| Compound | Space group | Functional | Result |
|---|---|---|---|
| As6BaPt4 | No. 15 | r2SCAN | volume 20.1 Å³/atom |
| ScHfIr | Pnma | r2SCAN | elastic constant (C11) 153 GPa; elastic constant (C12) 96.4 GPa; elastic constant (C13) 98.0 GPa; elastic constant (C22) 197 GPa; elastic constant (C23) 115 GPa; elastic constant (C33) 203 GPa |
| Ca2W3O8 | Cm | r2SCAN+U | nearest neighbours (W–O) 1.99 Å; nearest neighbours (Ca–O) 2.20 Å |
| Br8In2PbU | No. 2 | r2SCAN+U | electrons per atom (filled shells, Pb 6s) 2.0; band centre from the valence band top (filled shells, Pb 6s) -7.20 eV; electrons per atom (filled shells, Pb 6p) 1.3; electrons per atom (filled shells, In 5s) 1.9; band centre from the valence band top (filled shells, In 5s) -2.20 eV; electrons per atom (filled shells, In 5p) 0.8 |